Computed values

## Cd4MnS5 (I-4)
HSE06 results
calculated widest gap near the Fermi level: 1.961 eV
calculated gap between filled and empty levels: 1.961 eV
largest spin moment on one atom: 4.452 μB

## K2H6PbO6 (R-3), substitutional Sn impurity at the Pb site, 1 out of 4
HSE06 results
calculated widest gap near the Fermi level: 4.094 eV
calculated gap between filled and empty levels: 4.094 eV

## Ta4Ga2N (Pbam), (100) surface, slab thickness = 7.2 Å
HSE06 results
remark: doubtful: it includes the strain energy of another functional's geometry
surface energy: 2.60 J/m²

## gupeiite (triiron silicide), substitutional Cd impurity at the Fe site (next to 8 Fe), 1 out of 24
r²SCAN+rVV10 results
remark: doubtful
net spin moment of the cell: 50.64 μB

## Ti4Ru5Ga (P4/mmm), substitutional Pb impurity at the Ga site, 1 out of 4
PBEsol results
density of states within about 0.4 eV of the Fermi level: 0.286 states/eV per atom

## YRh4Ga6 (P-6m2), Pd substituting for Rh (9-fold site), 1 in 12
r2SCAN results
substitution energy: 0.16 eV

## TaMn2Co3 (Cmmm), (010) surface, slab thickness = 12.3 Å
r2SCAN results
density of states within about 0.2 eV of the Fermi level: 0.529 states/eV per atom
spin polarisation near the Fermi level: 20.03 %
largest spin moment on one atom: 3.789 μB

## YNbSi (P4/nmm), (100) surface, slab thickness = 9.9 Å
HSE06 results
calculated band gap: 0.00 eV

## Ti2Ru3Sb2 (R3m), substitutional As impurity at the Sb site (11-fold site), 1 out of 14
GAM results
remark: doubtful: it includes the strain energy of another functional's geometry
substitution energy: 0.52 eV

## V4PdS8 (I-4m2), neutral S-site vacancy (3-fold site), supercell size: 26 atoms, reference: pure elements
PBEsol results
remark: doubtful: the cell, or its vacuum, may be too small for this result
formation energy: 1.63 eV

## La3CoBi (I4/mcm)
r2SCAN results
volume: 30.3 Å³ per atom

## Sr2P (Fd-3m), (001) surface, slab thickness = 12.5 Å
HSE06 results
remark: doubtful: it includes the strain energy of another functional's geometry
surface energy: 0.43 J/m²